Computed values

bare tungsten(110), reaction [C4H7O]* + Hf(MeCp)2Me(OMe) → Me* + [C4H7O]Hf(MeCp)2(OMe)* (Hf(MeCp)2Me(OMe) = methoxo(methyl)bis(methylcyclopentadienyl)hafnium) at a full inhibitor layer of butanal (bound by butanal → C4H7O* + ½ H2; 4.0 per nm²), less one molecule per cell,, supercell area 1.48 nm², p$_{gas}$ = 10 Pa by transition-state theory on r2SCAN+rVV10 (remark: not checked against measurements; from a constrained structure, not a true saddle; with estimated vibrations) -> base-10 logarithm of the Arrhenius A factor for reaction from the adsorbed precursor state in s⁻¹ at 250 °C 9.7, log10 of the surface reaction rate constant relative to the adsorbed state, k in s⁻¹, T = 250 °C 0.7
amorphous InGaZnO$_4$ with a low mass density of 4.75 g cm⁻³, O atom (neighbours Ga at 1.86 Å (which has 4 O), Ga at 1.92 Å (4 O), In at 2.10 Å (5 O); 2.63 Å from the defect) at an O vacancy holding one H (charge +1; as H on metal; the missing O was bonded to 1 In, 2 Ga and 1 Zn; nearest metals Ga at 1.9 Å, Ga at 2.2 Å, In at 2.3 Å, Zn at 2.5 Å and Ga at 3.0 Å) by r2SCAN (remark: such values missed their lab check; a learned potential made the glass) -> ¹⁷O C_Q 5.63 MHz, quadrupolar asymmetry parameter η$_Q$ 0.48